First-principles data

* Hf4DyO2N4 [Cmcm], (010) face: DFT (r2SCAN) work function 4.61 eV
* ZrLa2O5 [Pnma]: hybrid DFT (HSE06) calculated least direct gap 5.26 eV, calculated band gap with spin-orbit coupling 5.25 eV, density 5.99 g/cm³, energy above competing phases 21 meV/atom
* GdFe2Ge2 [I4/mmm]: DFT (r2SCAN) formation energy -0.45 eV per atom
* AlInSrTe4 [P4/nbm]: DFT (r2SCAN) volume 35.8 Å³ per atom
* Nb2CeN4 [Pnma]: DFT (r2SCAN) magnetic moment 0.00 μB per atom
* InF [Pbcm], (100) surface: r2SCAN+rVV10 ionization energy 4.46 eV
* NbIn11Zn12Ag12Se36 [Cm]: hybrid DFT (HSE06) calculated band gap 0.70 eV
* CNSOF5 [Pnma], (101) face: r2SCAN+rVV10 surface energy 0.17 J/m²